Simulation summary

monoclinic WLuO4 [P2/c] was studied in r²SCAN+U, where its bulk modulus equals 177 GPa.
rhombohedral Ni3Gd [R-3m] was studied in DFT-r2SCAN, where its bulk modulus equals 139 GPa.
trigonal TiTl2F6 [P-3m1] was studied in DFT-r2SCAN, where its bulk modulus equals 35 GPa.
cubic Pd12Cu4Se3S4 [I-43m] was studied in DFT-r2SCAN, where its bulk modulus equals 130 GPa.
trigonal Cu2SrGeSe4 [P3_121] was studied in DFT-r2SCAN, where its bulk modulus equals 52 GPa.
Within r²SCAN+D4, ScBr2 [P-3m1] is found to have a bulk modulus of 21 GPa.
Within r²SCAN+D4, trigonal Y2CBr2 [P-3m1] is found to have a bulk modulus of 36 GPa.
ZnAl2S4 [P-3m1] was studied in r²SCAN+D4, where its bulk modulus equals 42 GPa.
Within r²SCAN+rVV10, β-cadmium diphosphide is found to have a bulk modulus of 65 GPa.
Within DFT-r2SCAN, tetragonal ZnNi2Si [P4/mmm] is found to have a bulk modulus of 180 GPa.
monoclinic Ca3Li4Ge2N6 [C2/m] was studied in r²SCAN+rVV10, where its bulk modulus equals 102 GPa.
Within r²SCAN+rVV10, monoclinic Nb4Cu4BiLiCs10Te20 [C2] is found to have a bulk modulus of 16 GPa.
Within DFT-r2SCAN, tetragonal Al6TiLi [P4/mmm] is found to have a bulk modulus of 92 GPa.
Within DFT-r2SCAN, NaLiAl2TiSi3O12 [P21] is found to have a bulk modulus of 63 GPa.
monoclinic TcMoGe2Si2 [P2_1/c] was studied in DFT-r2SCAN, where its bulk modulus equals 190 GPa.
Within r²SCAN+U, tetragonal TiCaLi2O4 [I-42m] is found to have a bulk modulus of 85 GPa.
Within r²SCAN+rVV10, K2SbAsF10 [P1] is found to have a bulk modulus of 20 GPa.
monoclinic CuPt2 [C2/m] was studied in r²SCAN+rVV10, where its bulk modulus equals 247 GPa.
Within DFT-r2SCAN, tetragonal AlVFe2 [P4/mmm] is found to have a bulk modulus of 238 GPa.
Within DFT-r2SCAN, dhcp Al [P63/mmc] is found to have a bulk modulus of 92 GPa. Measurements on Al (Fm-3m) find a bulk modulus of 70 GPa (typical value).
B2 MgDy was studied in DFT-r2SCAN, where its bulk modulus equals 42 GPa.
tetragonal In2Ni4N [I4_1/amd] was studied in DFT-r2SCAN, where its bulk modulus equals 155 GPa.
rhombohedral Ni6La2Ca3 [R-3m] was studied in r²SCAN+rVV10, where its bulk modulus equals 46 GPa.
Within DFT-r2SCAN, monoclinic Sr3GeI2 [C2/m] is found to have a bulk modulus of 22 GPa.